Calculations on the reaction iPr-amd* + HI* → HiPr-amd* + I* on Cu(111) (HiPr-amd: N,N'-diisopropylacetamidine, iPr-amd: N,N'-diisopropylacetamidinate) with r²SCAN+rVV10//rev-vdW-DF2 (remark: the same calculation in rev-vdW-DF2 missed its lab check; probably too high; no saddle, as the path falls straight to the products) yield an Ea along the proposed path (from separately adsorbed reactants) of 0.00 eV.
Calculations on the dissociative attachment process e + BHI2 → I + BHI⁻ in the gas phase with ωB97M-V//ωB97X-D3(BJ) (remark: not checked against measurements) yield a minimum energy thermochemically required for the reaction at 0 K of 2.29 eV.
With HSE06, we obtain for interstitial O in HfO2 in Pca21 (charge +1, spin 1/2, about C1 symmetry, nucleus: Hf with 8 O at 2.04 to 2.30 Å, 2.19 Å from the atom with the most spin) (remark: this charge is never the stable one; the electron may be partly the host's own; the isotropic part lacks core polarization) a ¹⁷⁷Hf isotropic hyperfine parameter a_iso of -8.83 MHz and a ¹⁷⁷Hf anisotropic hyperfine parameter b (A∥ = a + 2b) of -0.31 MHz.
With PBEsol, we obtain for wurtzite Ga0.75Sc0.25N doped with 4.17% In on the cation sites (stress-free, Ga34Sc12In2N48 SQS supercell, one configuration) (remark: the same calculation in r2SCAN+rVV10 missed its lab check) a basal-plane high-frequency permittivity ε∞,11, 3 ∥ c of 6.22 and an εzz^∞ (z ∥ c) of 6.42.
Calculations on a Ga atom (bonded to 4 O; 3.51 Å from the defect) at an O vacancy (charge 0; the missing O was bonded to 1 In, 1 Ga and 2 Zn; nearest metals Ga at 1.5 Å, Zn at 1.7 Å, In at 2.3 Å, Zn at 2.6 Å and Zn at 3.3 Å) in amorphous InGaZnO4 with LAK on r²SCAN geometries (remark: such values missed their lab check; a learned potential made the glass) yield a NQCC C_Q for Ga-71 of -12.3 MHz.
Calculations on an N vacancy near the interface of SiO2 on the polar faces of GaN (3.9 Å into the GaN from interface 1, the Ga face, (0001), of GaN against SiO2, at a site bonded to 4 Ga) with HISS (remark: one site in one model; a metastable level in HSE06; the same calculation in HSE06 missed its lab check) yield a +2/+1 trap level above the GaN valence band edge of 0.86 eV.
With B2GP-PLYP-D3(BJ)//ωB97X-D3(BJ), we obtain for gaseous SbEt2 (name: diethylantimony) (remark: not checked against measurements) an IP_vert of 7.37 eV, an adiabatic ionization potential of 7.26 eV, an EA_v of 0.83 eV, an electron affinity (adiabatic) of 0.94 eV and an anion VDE of 0.92 eV.
With r2SCAN, we obtain for the N_O defect in a-In-Ga-Zn-O with a cation ratio of In:Ga:Zn = 4:1:1 (at the oxygen site with four indium nearest neighbours at 2.12, 2.15, 2.17 and 2.20 Å prior to defect formation) (remark: a learned potential made the glass; not checked against measurements, and a related check on crystals missed; a single hole may be bound too weakly; one site in one model) a (+/0) level's depth below the conduction band minimum of 0.25 eV, a (0/−) level's depth below the conduction band minimum of 0.50 eV, a (+/0) level relative to the valence band maximum of 0.82 eV and a (0/−) level relative to the valence band maximum of 0.57 eV.
With PBEsol, we obtain for Si on Ti's site paired with one Ti vacancy in Ti5Si3 in P63/mcm (remark: the same calculation in r2SCAN missed its lab check on diffusion in compounds) an effective E_f of the defect in stoichiometric material at 300 °C of 6.08 eV.
With ωB97M-V/SMD//B3LYP-D4 with no outer waters, we obtain for CoF2(H2O)4(aq) + F⁻ = CoF3(H2O)2⁻ + 2 H2O (remark: this method missed its lab check; the method's mean absolute error on like measurements is 8.1 log units) a log10 of the stability constant at 25 °C of 10.2 and a standard reaction free energy ΔG° at 25 °C of -58.2 kJ/mol.
With r²SCAN+rVV10, we obtain for polar Pca2₁ Hf0.5Zr0.5O2 containing Al on 6.25% of cation sites together with compensating O-site vacancies on 1.56% of O sites ((001) thin film under -2% biaxial strain, one quasirandom Hf15Zr15Al2O63 supercell) an average dynamical charge of Al, Born (transverse) of 3.38 e, an average dynamical charge of Hf, Born (transverse) of 5.20 e, an average dynamical charge of Zr, Born (transverse) of 5.29 e and an average dynamical charge of O, Born (transverse) of -2.60 e.
With B2GP-PLYP-D3(BJ)//ωB97X-D3(BJ), we obtain for electron-induced heterolytic cleavage of gas-phase Rh(NO) into the Rh cation and the NO anion (remark: not checked against measurements; an atom's spin-orbit lowering may be too small) a minimum energy thermochemically required for the reaction at 0 K of 10.63 eV.